Calculated properties

[HSE06] trigonal In4Ag2Au3 (P3m1), neutral Ag-on-Au antisite defect (next to 1 Ag and 7 In), 36 atoms per supercell, pure elements as reference (remark: doubtful: it includes the strain energy of another functional's geometry): defect formation energy = 0.73 eV
[LDA] tetragonal In7AsSb6 (I-4m2), neutral vacant In site (site 2 of 4), 28 atoms per supercell, pure elements as reference (remark: doubtful: it includes the strain energy of another functional's geometry): defect formation energy = 2.85 eV
[PBEsol] rhombohedral Ir2RuY4 (R-3m), neutral vacant Y site (7-fold site), 28 atoms per supercell, pure elements as reference: defect formation energy = 4.25 eV
[MACE-MPA-0 (machine-learned potential)] CdZn5SeTe5 (P3m1), neutral O interstitial, 48-atom cell, from the pure elements: defect formation energy = -0.33 eV
[PBEsol] tetragonal Ga2CuNiIr2Ti2 (P-4m2), neutral Ir-on-Cu antisite defect, 32 atoms per supercell, pure elements as reference: defect formation energy = -1.21 eV
[SevenNet-0 (machine-learned potential)] LaPbSbO6 (P312), neutral O vacancy, 27-atom cell, from the pure elements: defect formation energy = 2.23 eV
[AM05] tetragonal Co3Ru3Ta2 (P4mm), neutral vacant Ru site (next to 4 Co, 4 Ru and 4 Ta), 32 atoms per supercell, pure elements as reference (remark: doubtful: it includes the strain energy of another functional's geometry): defect formation energy = 2.64 eV
[HSE06] tetragonal TiHf4CN4 (I4/m), neutral vacant Hf site, 30 atoms per supercell, pure elements as reference (remark: doubtful: it includes the strain energy of another functional's geometry): defect formation energy = 2.79 eV
[r²SCAN] tetragonal AlTlLi2Se4 (I-4), neutral vacant Li site (site 2 of 2), 32 atoms per supercell, pure elements as reference: defect formation energy = 3.59 eV
[HSE06] tetragonal Au4SrAs2 (P4_2/mnm), neutral vacant As site, 28 atoms per supercell, pure elements as reference (remark: doubtful: it includes the strain energy of another functional's geometry): defect formation energy = 0.70 eV
[PBEsol] tetragonal AlNiCoRu (I-4m2), neutral vacant Co site, 32 atoms per supercell, pure elements as reference: defect formation energy = 1.14 eV
[r²SCAN] trigonal AlIn5N6 (P3m1), neutral Al-on-In antisite defect (site 2 of 5), 36 atoms per supercell, pure elements as reference: defect formation energy = -2.90 eV
[r²SCAN] Gd3CuSnS7 (P63), neutral Gd vacancy, 24-atom cell, from the pure elements (remark: doubtful: it includes the strain energy of another functional's geometry): defect formation energy = 8.51 eV
[r²SCAN] rhombohedral AuCaBa2 (R3m), neutral vacant Ba site (12-fold site), 28 atoms per supercell, pure elements as reference: defect formation energy = 0.93 eV
[HSE06] tetragonal Ga3InAu4Sr2 (P-4m2), neutral vacant Au site (site 1 of 3), 30 atoms per supercell, pure elements as reference (remark: doubtful: it includes the strain energy of another functional's geometry): defect formation energy = 1.13 eV
[MACE-MPA-0 (machine-learned potential)] monoclinic AgRhTe4 (P2/m), neutral vacant Te site (4-fold site), 24 atoms per supercell, pure elements as reference: defect formation energy = 1.70 eV
[r²SCAN] CsNbP2O8 (C2/m), neutral P interstitial, 36-atom cell, from the pure elements: defect formation energy = 3.35 eV
[MACE-MPA-0 (machine-learned potential)] triclinic Y6Ge2Se3S (P-1), neutral vacant Y site (next to 2 Ge, 1 S and 3 Se), 36 atoms per supercell, pure elements as reference: defect formation energy = 2.80 eV
[HSE06] trigonal SnGe2STe2 (P3m1), neutral vacant Sn site, 24 atoms per supercell, pure elements as reference (remark: doubtful: it includes the strain energy of another functional's geometry): defect formation energy = 0.94 eV
[r²SCAN] Sc8Te (P-62m), neutral C interstitial, 27-atom cell, Te-rich: defect formation energy = -1.63 eV
[PBEsol] rhombohedral MoWTaP3 (R3), neutral native W interstitial, 24 atoms per supercell, pure elements as reference: defect formation energy = 8.20 eV
[AM05] trigonal MnTi2Ba3O9 (P-3m1), neutral interstitial Li atom, 45 atoms per supercell, pure elements as reference (remark: doubtful: it includes the strain energy of another functional's geometry): defect formation energy = 0.26 eV
[r²SCAN] orthorhombic Al2LuLaO6 (Imm2), neutral Lu-on-La antisite defect, 40 atoms per supercell, pure elements as reference: defect formation energy = 0.37 eV
[r²SCAN] Cu5Zn6 (Immm), neutral Zn-on-Cu antisite (site 2 of 3), 33-atom cell, Cu-rich: defect formation energy = 0.34 eV
[r²SCAN] cubic BiInTi6 (Pm-3), neutral vacant In site, 32 atoms per supercell, pure elements as reference: defect formation energy = 4.10 eV
[PBEsol] trigonal HgCdBeS3 (P3m1), neutral vacant S site (next to 3 Cd and 1 Hg), 24 atoms per supercell, pure elements as reference: defect formation energy = 1.58 eV
[SevenNet-l3i5 (machine-learned potential)] tetragonal Nb4Ta3Zr (P4/mmm), neutral vacant Zr site, 32 atoms per supercell, pure elements as reference: defect formation energy = 2.41 eV
[PET-OMat-S (machine-learned potential)] Cd2SnO4 (C2/m), neutral Cd vacancy, 28-atom cell, from the pure elements: defect formation energy = 4.50 eV
[SevenNet-l3i5 (machine-learned potential)] Ga2Al5As4Sb3 (R3m), neutral Al vacancy (site 4 of 5), 42-atom cell, from the pure elements: defect formation energy = 2.47 eV
[r²SCAN] rhombohedral Ti2Hf2CN3 (R3m), neutral native N interstitial, 32 atoms per supercell, pure elements as reference: defect formation energy = 2.92 eV
[PBEsol+D3(BJ)] triclinic Al3Ga5P5As3 (P1), neutral Al-on-Ga antisite defect (site 4 of 5), 32 atoms per supercell, pure elements as reference (remark: doubtful: it includes the strain energy of another functional's geometry): defect formation energy = 0.02 eV
[PBEsol] Co5Ga3 (Cmmm), neutral Co vacancy (site 2 of 3), 32-atom cell, Co-rich: defect formation energy = 0.42 eV